First-principles data

SnO₂ [I4̄] by r2SCAN => energy of formation -1.39 eV/atom; vs observed: SnO2 (tetragonal, P42/mnm): formation enthalpy = -580.7 kJ/mol, or -2.006 eV/atom (298 K)
Nb2AuC [R3m] by PBEsol => energy of formation -0.46 eV/atom
Ru4GeSi3 [R3] by optB86b-vdW => energy of formation -0.49 eV/atom
Rb₂Te [P4/nmm] by PET-OMAD-S (machine-learned potential) => energy of formation -0.94 eV/atom
Sb2SeSTe [Cc] by PBEsol => energy of formation -0.14 eV/atom
AgLaZnIn₂ [I4mm] by vdW-DF3-opt1 => energy of formation -0.39 eV/atom
NiAs-type BeTe [P63/mmc] by HSE06 (remark: doubtful: it includes the strain energy of another functional's geometry) => energy of formation 0.06 eV/atom
Mo₂Ga₂C [P6₃/mmc] by r2SCAN => energy of formation -0.17 eV/atom
ordered Hf₂In₀.₅Al₀.₅ [P6̄m2] by rev-vdW-DF2 (remark: doubtful: it includes the strain energy of another functional's geometry) => energy of formation -0.17 eV/atom
ordered Cd₀.₈Zn₀.₂Se₀.₄Te₀.₆ [Imm2] by r²SCAN+rVV10 => energy of formation -0.59 eV/atom
NaYSSe [R3m] by LAK => energy of formation -2.05 eV/atom
PtAuAg2 [P-6m2] by SevenNet-0 (machine-learned potential) => energy of formation -0.02 eV/atom